First-principles data

crystal & symmetry & system & theory & hole effective mass (harmonic mean over directions) [m_0] \\
\hline
In$_2$LaNaI$_6$ & R3 & uniaxially strained by -1.5% along [0001] & SCAN & 1.408 \\